crystal & space group & case & observed & theory & remark & result \\
\hline
beta-TeO$_{3}$ & - & biaxially strained by +1.6% in the (10-10) plane, cell otherwise fixed & - & rMS-RPBEl & - & ΔE vs. the undeformed cell 4.892 meV atom⁻¹; mean in-plane stress σ$_{∥}$ (positive = tensile) 4.405 GPa \\
ordered Mg$_{0.2}$Cd$_{0.8}$S$_{0.4}$Se$_{0.6}$ & R3m, #160 & - & - & TM & - & calculated electronic band gap 1.05 eV \\
PbSn$_{2}$Si$_{5}$ & P-42m, #111 & under uniaxial strain of -2.25% in the [001] direction, other dimensions fixed & - & HSE & without LO-TO splitting & highest-frequency Γ mode without LO–TO splitting 448 cm-1 \\
K2CaMgAs2 & P-4m2 & - & - & r²SCAN & - & formation energy -0.93 eV/atom \\
Cs4CuAu2Ag & Pmm2 & - & - & HSE & - & calculated electronic band gap 0.00 eV \\
Al$_{3}$Ag$_{4}$ & Immm, #71 & (001)-plane biaxial strain: -1% & - & EAM (force field) & doubtful: it relaxed to a cell whose proportions differ from the given one's by over 8% & ΔE vs. the undeformed cell 1.652 meV atom⁻¹; mean in-plane stress σ$_{∥}$ (positive = tensile) -1.605 GPa \\
InPd$_{2}$Y & P6$_{3}$/mmc, #194 & at 9 GPa & - & DFT-LDA & - & calculated electronic band gap 0.00 eV \\
NbSrNO$_{2}$ & Ima2, #46 & - & NbSrNO2 (perovskite): optical gap 1.8 eV (powder, approximate value) & evGW@r2SCAN & - & calculated electronic band gap 3.34 eV \\